bare TiN(100), C atom (bonded to 2 H, O and C) of intact adsorbed SiMe3(OEt), coverage 0.86 per nm² / r²SCAN ΔSCF on r²SCAN+rVV10 geometries (remark: not checked against measurements) / initial-state part of the C 1s shift (relative to C bonded to 2 H, O and C in gaseous SiMe3(OEt), after adding the adsorbate-free surface's work function) 0.89 eV
pristine Mo(110), C atom (bonded to 3 H and C) of intact adsorbed EtSH, 0.89 nm⁻² coverage / r²SCAN ΔSCF on r²SCAN+rVV10 geometries (remark: not checked against measurements; at best metastable, as a reacted form is lower) / initial-state part of the C 1s shift (relative to C bonded to 3 H and C in gaseous EtSH, after adding the adsorbate-free surface's work function) 1.09 eV
pristine Ru(0001), C atom (bonded to 3 H and C; C-C 1.51 Å) of intact adsorbed Si(OEt)4, 0.99 nm⁻² coverage / r²SCAN ΔSCF on r²SCAN+rVV10 geometries (remark: not checked against measurements) / initial-state part of the C 1s shift (relative to C bonded to 3 H and C in gaseous Si(OEt)4, after adding the adsorbate-free surface's work function) 2.51 eV
clean Si(100)-p(2×2) surface with asymmetric dimers, C atom (bonded to 2 O, and to Si of the surface) of intact adsorbed CO2, 0.85 nm⁻² coverage / r²SCAN ΔSCF on r²SCAN+rVV10 geometries (remark: not checked against measurements) / initial-state contribution to the C 1s core-level shift relative to C bonded to 2 O in gas-phase CO$_{2}$ -1.30 eV
nitrided SiO$_{2}$ on the 4H-SiC{0001} faces, C atom (bonded to 4 Si at 1.74 to 1.85 Å; 2.2 Å from the defect's centre; 1.8 Å into the 4H-SiC from the interface at the Si face (0001) of 4H-SiC) at a C dangling bond (backed by three Si, a C adatom over a second-layer C) (charge 0; spin moment 1 μB; 0.4 Å into the amorphous SiO2 from the interface at the Si face (0001) of 4H-SiC) in a stack / PBEsol ΔSCF on HSE06 geometries (remark: atoms' shifts narrowly missed their lab check; one small model of the interface) / initial-state part of the defect-induced C 1s BE shift (same atom, with vs. without the defect) 0.43 eV / final-state term of ΔE$_{B}$(C 1s) relative to the same atom in the defect-free model -0.13 eV
amorphous HfO$_{2}$ with 6.7 OH groups/nm², C atom (bonded to 2 O and C) of intact adsorbed acetic acid, 0.84 nm⁻² coverage / r²SCAN ΔSCF on r²SCAN+rVV10 geometries (remark: not checked against measurements; one small patch, and a learned potential made the glass) / initial-state C 1s binding energy shift with respect to C bound to 2 O and another C in gaseous AcOH 0.66 eV
(111) surface of iridium with 25% of its fcc hollows occupied by oxygen in a 2×2 superstructure, C atom (bonded to 3 H and Si; C-Si 1.86 Å; one of 3 alike) of intact adsorbed SiMe4, 0.98 nm⁻² coverage / r²SCAN ΔSCF on r²SCAN+rVV10 geometries (remark: not checked against measurements) / initial-state part of the C 1s shift (relative to C bonded to 3 H and Si in gaseous SiMe4, after adding the adsorbate-free surface's work function) 0.86 eV